Calculations on orthorhombic SZO (Pnma) ((001)-plane biaxial strain: +2%, cell clamped out of plane) with evGW0@r2SCAN yield a calculated E$_{g}$^dir of 5.508 eV. With SG4, we obtain for InLiMg$_{2}$Se$_{4}$ (Cm) a calculated E$_{g}$^dir of 1.319 eV. Calculations on ZrBa$_{2}$GeO$_{6}$ (Fm$\bar{3}$m) (lattice parameters set to Ba$_{2}$ZrSnO$_{6}$ values) with HSE06 hybrid DFT yield a calculated E$_{g}$^dir of 4.648 eV. Calculations on MgS (P42/mnm) (-1% biaxial strain in the (110) plane) with HSE06 hybrid DFT yield a calculated E$_{g}$^dir of 4.516 eV. Calculations on BNbO$_{4}$ (I$\bar{4}$) with vdW-DF3-opt1 yield a calculated E$_{g}$^dir of 4.527 eV. With evGW0@PBEsol, we obtain for CaSiSeO6 (P312) (on the lattice of CaGeSeO6) a calculated E$_{g}$^dir of 5.772 eV. With evGW0@r2SCAN, we obtain for SnZnAg$_{2}$Te$_{4}$ (I$\bar{4}$) a calculated E$_{g}$^dir of 0.820 eV. With HSE06 hybrid DFT, we obtain for AlBN$_{2}$ (Cm) (under 4.5 GPa pressure) a calculated E$_{g}$^dir of 4.871 eV. With optB86b-vdW, we obtain for SnSSe (P2$_{1}$/m) a calculated E$_{g}$^dir of 0.932 eV. With HSE06 hybrid DFT, we obtain for tausonite (STO) (+2.25% shear deformation between [110] and [001]) a calculated E$_{g}$^dir of 3.587 eV. In experiments on unstrained SrTiO3 (cubic perovskite, Pm-3m), the smallest direct gap is 3.75 eV. Calculations on ordered Sn$_{0.4}$Ge$_{0.6}$S$_{0.4}$Se$_{0.6}$ (R3m) (under 0.5 GPa pressure) with HSE06 hybrid DFT yield a calculated E$_{g}$^dir of 0.455 eV. With r2SCAN+D4, we obtain for CsNaI2 (P4/nmm) a calculated E$_{g}$^dir of 4.343 eV.